We ran r2SCAN + SOC + Boltzmann transport with a constant mean free path on CaPdPb [P-62m] (r2SCAN lattice parameters and atomic positions) (remark: the same calculation in r2SCAN missed its lab check) and found that its apparent Hall density at T = 295 K based on the magnitude of the average R_H is 1.44 ×10²² cm⁻³ and its Hall mobility per nm of mean free path at 295 K is 1.66 cm2/V·s.
When the etch step (*N)2(*NH)Sn(NH2) + HF(g) + H2O(g) → (*N)2(*NH)SnF + H2O(g) + NH3(g) (HF replacing NH2, with H2O as the proton's relay; Sn in place of the reacting Si atom) on β-Si3N4(0001) with 6.0 NH2 and 6.0 NH per nm² (1.50 nm² cell) is calculated with transition-state theory on rev-vdW-DF2//r2SCAN+rVV10 (remark: r2SCAN+rVV10 missed its lab check on barriers; the products lie above the transition state), the log10 of the rate constant of crossing the barrier in s⁻¹ (from an intermediate, 25 °C) is 6.5, the log10 of the rate constant of crossing the barrier in s⁻¹ (from an intermediate, 250 °C) is 9.1 and the log10 of the rate constant of crossing the barrier in s⁻¹ (from an intermediate, 600 °C) is 10.5.
We ran PBEsol on r2SCAN geometries on interstitial Ru in amorphous MgSiO3 (defect charge +1, ensemble average over cells) (remark: not checked against measurements; a learned potential made the glass; an electronic state is unsure; a lower path may be missing) and found that its overall barrier to travel 10 Å from the most stable position is 1.75 eV.
When chd adsorbed on Si-terminated C54-TiSi2(111) (chd: 1,3-cyclohexadiene) is calculated with detailed balance with unit sticking on rev-vdW-DF2 (remark: this method missed its lab check on binding energies), the desorption rate constant at 200 °C, log10(k/s⁻¹) is 9.9, the desorption rate constant at 300 °C, log10(k/s⁻¹) is 11.3 and the desorption rate constant at 400 °C, log10(k/s⁻¹) is 12.3.
When the sublimation Ga2(C6H9F3NO)2(Me)4(s) → Ga2(C6H9F3NO)2(Me)4(g) (C6H9F3NO has SMILES CC(C)(C)N=C([O-])C(F)(F)F) (disordered molecular solid treated as ordered, P21/c symmetry, primitive cell of 2 formula units, packing assumed from the corresponding aluminum compound) is calculated with r2SCAN+rVV10//rev-vdW-DF2 (remark: the same calculation in rev-vdW-DF2 missed its lab check on differences between like compounds), the static-lattice sublimation energy is 131.6 kJ mol⁻¹ and the ΔH_sub(298 K) estimated as ΔE_static − 2RT is 126.6 kJ mol⁻¹.
We ran ωB97X-D3(BJ) on the gas-phase protonolysis TS for HfCl4 + H2O2 → Hf(OOH)Cl3 + HCl (singlet-state reaction) and found that its magnitude of the imaginary vibrational frequency is 398 cm^-1 and its net Hirshfeld charge on the first reactant moiety is -0.07 e.
We ran r2SCAN on r2SCAN+rVV10 geometries on F-terminated rutile SnO2(110) (terminal F: 4.7 nm⁻², bridging F: 4.7 nm⁻²) and found that its ε_∞,zz at the centre of a thin slab (z along the slab normal) is 3.9.
When an O atom (bonded to 4 In; 2.61 Å from the defect) at an O vacancy holding one H (charge -1; as H on metal; the missing O was bonded to 3 In and 1 Ga; nearest metals In at 1.8 Å, In at 2.4 Å, Ga at 2.6 Å, In at 3.5 Å and In at 3.6 Å) in amorphous indium gallium zinc oxide with an atomic ratio of In:Ga:Zn = 2:1:1 is calculated with r2SCAN meta-GGA (remark: not checked against measurements; a learned potential made the glass; it may ionize in a larger cell; metals trap two of the electrons, and in HSE06 such forms are almost never as stable as charge +1; includes a lasting rearrangement of the glass; without the cell's charged background, about 0.2 eV higher per unit of positive charge; with the core hole its sign may differ), the initial-state chemical shift of the O 1s binding energy from its mean in the defect-free film is 0.00 eV and the initial-state contribution to the O 1s binding energy shift, referenced to the same atom with no defect present is -0.40 eV.
When the adsorbed product of the step O2 → O* + O* (O2 dissociates at its O-O bond) on Rh(111) (clean surface) (adsorbed at an areal density of 1.01/nm²) is calculated with r2SCAN on r2SCAN+rVV10 geometries (remark: the product may have lower forms), the electron work function (EWF) with adsorbate is 5.44 eV.
When the addition reaction MoO2Cl2 + NH3 → MoO(NH2)(OH)Cl2 in the gas phase is calculated with ωB97M-V//ωB97X-D3(BJ) (remark: not checked against measurements), the 298 K reaction enthalpy is 26.6 kJ mol⁻¹, the ΔG of reaction at 100 °C and 1 bar is 79.8 kJ mol⁻¹, the ΔG of reaction at 200 °C and 1 bar is 94.0 kJ mol⁻¹, the ΔG of reaction at 300 °C and 1 bar is 107.8 kJ mol⁻¹ and the ΔG of reaction at 400 °C and 1 bar is 121.4 kJ mol⁻¹.
We ran PW6B95-D3(BJ)//ωB97X-D3(BJ) on the protonolysis reaction Ir(CH2CHCH2)(CO)3(g) + N2H4(g) → Ir(NH2NH)(CO)3(g) + CH3CHCH2(g) (remark: the same calculation in ωB97M-V missed its lab check on transition metals' reaction enthalpies) and found that its 298 K reaction enthalpy is 17.3 kJ mol⁻¹.
When RuO4 adsorbed on α-cristobalite SiO2(101) with 2.4 OSiMe3 and 2.4 OH per nm² (coverage 0.61 per nm², intact) is calculated with CCSD(T)-corrected RPA+rSE//r2SCAN+rVV10 (remark: not checked against measurements; one of several forms of this termination; at best metastable, as a reacted form is lower in r2SCAN+rVV10), the E_slab+ads − E_slab − E_ads,free is -0.60 eV.
We ran B2GP-PLYP-D3(BJ)//ωB97X-D3(BJ) on the gas-phase dissociative electron attachment e⁻ + PI2 → PI⁻ + I (remark: not checked against measurements) and found that its 0 K thermochemical limit for the reaction is 0.65 eV.
We ran RPBE//rev-vdW-DF2 on CH2CHI adsorbed on the Pt(111) surface (remark: the same calculation in rev-vdW-DF2 missed its lab check) and found that its chemisorption or physisorption energy (negative if bound) is -0.87 eV and its formation energy w.r.t. CH4(g) + HI(g) + H2(g) is 2.18 eV.
We ran r2SCAN+rVV10 on w-Zn0.67Mg0.33O with 2.08% Sn and 2.08% compensating vacancies on the cation sublattice (zero pressure, single Zn30Mg16SnO48 SQS realization, lowest switching path found with all atoms free to move independently, 48 f.u.) (remark: not checked against measurements) and found that its polarisation switching barrier is 19.5 meV per formula unit.
When wurtzite GaN co-doped with Ca (16.7% of cation sites) and Si (16.7% of cation sites) ((0001) film, in-plane biaxial strain +2%, a single quasi-random Ga32Ca8Si8N48 configuration) is calculated with r2SCAN meta-GGA (remark: the same calculation in r2SCAN+rVV10 missed its lab check), the ε_∞ perpendicular to c is 5.45 and the high-frequency dielectric constant parallel to the c axis is 5.43.
We ran ωB97M-V//ωB97X-D3(BJ) on the gas-phase electron-impact dissociative ionization FeBr(CO)4 + e⁻ → Br⁺ + Fe(CO)4 + 2e⁻ (remark: not checked against measurements; a ground state's spin is unsure) and found that its 0 K thermochemical limit for the reaction is 14.40 eV.
We ran DD-PBE0 on HSE06 geometries on the point defect O(i) in ordered Hf0.5Zr0.5O2 [Pc] (polar orthorhombic phase, Hf and Zr in alternate (001) planes, charge -1, spin 1/2, about C1 symmetry, nucleus: O with 1 O at 2.00 Å, 2 Zr at 2.07 to 2.09 Å and 1 Hf at 2.33 Å, part of the defect, 2.0 Å from the atom with the most spin) (remark: this charge is never the stable one) and found that its isotropic ¹⁷O hyperfine constant A_iso is -80.3 MHz, its anisotropic part b of the ¹⁷O hyperfine interaction (A∥ = a_iso + 2b) is -61.9 MHz, its ¹⁷O quadrupole coupling constant is -6.28 MHz and its N↑ − N↓ in the atom's Voronoi cell is 0.379 electrons.
We ran r2SCAN+rVV10 on one He atom in hydrogen-free a-SiOC containing 9 at.% carbon (Si42C10O64 cell) (energetically preferred site in one glass model, centered 3.03 Å from the nearest atom of the unperturbed network, closest approach He–O at 3.03 Å) (remark: not checked against measurements; the glass is a bond-switching model) and found that its E(host + dissolved gas) − E(host) − E(free gas) is -0.04 eV and its E_sol(with ZPE) − E_sol(without ZPE) is 0.02 eV.
When the gas-phase dissociative ionization e⁻ + C2F5Cl → C2F5⁺ + Cl + 2 e⁻ (parent molecule: chloropentafluoroethane) is calculated with r2SCAN-D4//ωB97X-D3(BJ), the 0 K thermochemical limit for the reaction is 12.80 eV.
When an O atom (bonded to 2 In and 1 Zn; 2.99 Å from the defect) at an O vacancy holding one H (charge -1; as H on metal; the missing O was bonded to 2 In and 2 Zn; nearest metals Ga at 1.6 Å, In at 1.6 Å, Zn at 2.1 Å, Ga at 3.2 Å and Zn at 3.4 Å) in amorphous indium gallium zinc oxide with an atomic ratio of In:Ga:Zn = 3:1:1 is calculated with HSE06 on r2SCAN geometries (remark: such values missed their lab check; a learned potential made the glass; it may ionize in a larger cell; metals trap two of the electrons, and in HSE06 such forms are almost never as stable as charge +1; the sign means little, as η is near 1), the C_Q(¹⁷O) is 3.40 MHz.
When O_i in a-Ga-Zn-O (Ga:Zn = 2:1) (site that at defect charge 0 hosts a peroxo group, with two O–Ga bonds of 2.06 and 2.22 Å from one O and two of 1.95 and 2.08 Å from the other) is calculated with HSE06 (relaxed in HSE06) (remark: a learned potential made the glass; not checked against measurements, and a related check on crystals missed; the RPA puts such levels lower in energy; one site in one model), the transition level ε(2-/0) measured down from the CBM is 1.43 eV.
We ran HSE06 on r2SCAN geometries on an O atom (bonded to 2 Ga and 1 Zn; 3.98 Å from the defect) at an O vacancy holding one H (charge +1; as H on metal; the missing O was bonded to 3 Ga; nearest metals Ga at 1.8 Å, Ga at 2.0 Å, Ga at 2.1 Å, Ga at 2.8 Å and Ga at 3.4 Å) in amorphous indium gallium zinc oxide with an atomic ratio of In:Ga:Zn = 1:4:1 (remark: such values missed their lab check; a learned potential made the glass) and found that its C_Q(¹⁷O) is 6.47 MHz.
When InGaZnO4 in the R3m structure with 2.78% Se occupancy of the O positions (dopant density 1.4×10²¹ cm⁻³) (crystal with Ga and Zn in separate layers, periodic array of neutral dopants, site beside 1 Ga and 3 Zn, at the undoped r2SCAN lattice, site symmetry m, no spin-orbit coupling) is calculated with LAK on r2SCAN geometries (remark: not checked against measurements; another form is close in energy, and other methods may prefer it; the valence band edge is ill-defined), the energy shift upon doping of the lowest component of the split valence band maximum is -0.272 eV, the VBM spectral weight (lowest split component) is 47 %, the shift caused by doping in the second lowest of the levels split from the top of the valence band is 0.473 eV and the spectral weight w of the second-lowest-lying state split from the VB edge is 37 %.
We ran RPBE//rev-vdW-DF2 on H transfer from adsorbed cyclo[CH(CH3)CH2CH2CH2CH2] to the Si-terminated PtSi(011) surface (indexed with b < a < c) to form adsorbed cyclo[C(CH3)CH2CH2CH2CH2] (remark: further bonds break past the saddle) and found that its transition-state energy relative to the gas-phase reactant is 1.30 eV.
We ran r2SCAN + T-matrix and Boltzmann transport on the point defect C(O) in bixbyite In2O3 [Ia-3] (q = -1, S = 1/2, n_def = 1 × 10²⁰ cm⁻³, no scattering by free electrons or holes) (remark: this method missed its lab check on dopants that give free carriers; the defect's scattering is probably a little low; leaves out scattering by the defect's spin or reorientation; the change in the bonds probably reaches beyond the atoms calculated) and found that its average inverse phonon lifetime due to defects at 0.5 THz is 0.029 ns⁻¹, its average inverse phonon lifetime due to defects at 1 THz is 0.47 ns⁻¹, its average inverse phonon lifetime due to defects at 1.5 THz is 2.6 ns⁻¹, its average inverse phonon lifetime due to defects at 2 THz is 10 ns⁻¹, its average inverse phonon lifetime due to defects at 3 THz is 38 ns⁻¹ and its average inverse phonon lifetime due to defects at 4 THz is 40 ns⁻¹.
When a free-standing (100) slab of polar orthorhombic (Pca21) ZrO2 with 6 cation layers (bulk P along [001], H2O surface density of 3 per 26 Å² on each of the two faces) is calculated with r2SCAN on r2SCAN+rVV10 geometries (remark: not checked against measurements; some molecules are loosely bound and turn easily; sensitive to the arrangement of H), the size of the vacuum-level shift from one face to the other is 0.04 eV.
When SiH(OH)2–GeH3 + H2O (aqueous Si–Ge cleavage, SiGe cluster model) (microsolvated by 3 additional waters, in pure water, associative channel) is calculated with ωB97M-V/SMD//B3LYP-D4 (remark: this method missed its lab check), the Gibbs free energy of the reactant complex relative to the separated reactants at 25 °C is 8.6 kJ mol⁻¹, the Gibbs free energy at 25 °C of adduct intermediate Int1 referenced to the infinitely separated reactants is 52.2 kJ mol⁻¹, the G_rel(TS2) at 25 °C (Si–Ge bond rupture, isolated reactants = 0) is 74.4 kJ mol⁻¹, the free energy of intermediate 2, with the bond cleaved and a new group on the centre, relative to the isolated reactants at 25 °C is 63.6 kJ mol⁻¹, the free energy of the third intermediate, with the bond cleaved and a new group attached to the centre, with respect to the isolated reactants at 25 °C is 49.0 kJ mol⁻¹ and the Gibbs free energy of the product complex relative to the separated reactants at 25 °C is -87.0 kJ mol⁻¹.
We ran RPBE//rev-vdW-DF2 on an adlayer of Cp on Co/Si-terminated CoSi(100) (1.56 nm² of surface per periodic cell) (remark: not checked against measurements) and found that its mean formation energy per adsorbate at 5.1 per nm², against CH4(g) and H2(g) is 7.62 eV.
When the Σ7 (111) twist grain boundary in fluorite NiSi2 is calculated with r2SCAN + Landauer transport (remark: this method missed its lab check on pure metals' clean boundaries), the RA product is 3.89 fΩ m², the mean electron reflectivity is 69.0 % and the Landauer–Büttiker conductance per unit area is 0.1773 ×10¹⁵ S/m².
When the reaction C2H2* → 2 CH* on Ni-terminated δ-Ni2Si(100) (axes b < a < c) is calculated with optB88-vdW//rev-vdW-DF2 (remark: the same calculation in rev-vdW-DF2 missed its lab check; the saddle has no imaginary mode on a rigid slab; the surface itself rearranges; the barrier may be too low, as DFT didn't follow the whole path), the E_TS − E_IS, with the adsorbed reactant as initial state is 1.59 eV and the transition-state energy relative to the gas-phase reactant is -0.38 eV.
We ran DFT (PBEsol) on LaCu2 [P6/mmm] (r2SCAN lattice parameters and atomic positions) and found that its ρλ along the a axis at constant λ is 9.85 ×10⁻¹⁶ Ω m², its product of bulk resistivity and electron mean free path for current along c, with constant mean free path is 16.2 ×10⁻¹⁶ Ω m² and its ρλ product (constant mean free path, from the direction-averaged conductivity) is 11.3 ×10⁻¹⁶ Ω m².